{"compound": "cubic LiHfPdGa", "space_group": "F-43m", "method": "SOGGA", "static relative permittivity": 25}
{"compound": "tetragonal ordered CdS0.2Se0.4Te0.4", "space_group": "I4mm", "method": "LDA+SOC", "formation energy from the elements [eV/atom]": -0.4}
{"compound": "Ti2CuAl5", "space_group": "P4/mmm", "method": "DFT-HSE06", "calculated band gap [eV]": 0.0}
{"compound": "orthorhombic Nb4MoN5", "space_group": "Amm2", "method": "MACE-MPA-0 (machine-learned potential)", "incompressibility [GPa]": 396}
{"compound": "rhombohedral ordered Cd0.5Zn0.5S0.25Se0.75", "space_group": "R3m", "method": "DFT-PBEsol", "remark": "doubtful", "static relative permittivity": 11}
{"compound": "hexagonal TiN", "space_group": "P6_3/mmc", "system": "started as wurtzite", "method": "DFT-HSE06", "remark": "doubtful: it includes the strain energy of another functional's geometry", "E − E_rocksalt [meV atom⁻¹]": 129.6}
{"compound": "LiRhF4", "space_group": "Cmmm", "system": "-1.2% uniaxial strain along [010]", "method": "PBEsol+DMFT", "maximum dynamically screened moment of a d shell in the paramagnetic state [μB]": 0.025, "largest unscreened (instantaneous) d-shell local moment [μB]": 0.786}
{"compound": "rhombohedral VMnF6", "space_group": "R-3", "method": "PET-OMat-S (machine-learned potential)", "remark": "not the ground state", "lowest optical phonon frequency at Γ (imaginary shown as negative) [cm-1]": 60.75}
{"compound": "tetragonal TaNbGe", "space_group": "I4mm", "system": "on the lattice of TaNbSn", "method": "HSE12s", "calculated band gap [eV]": 0.0}
{"compound": "tetragonal Li4OCl2", "space_group": "I4/mmm", "method": "DFT (LDA)", "static relative permittivity": 16}
{"compound": "monoclinic Y2SnTe4", "space_group": "C2/m", "method": "DFT-HSE06", "remark": "without LO-TO splitting", "highest-frequency Γ mode without LO–TO splitting [cm-1]": 181}
{"compound": "cubic Sr3PBr3", "space_group": "Pm-3m", "method": "DFT-r2SCAN", "formation energy from the elements [eV/atom]": -2.2}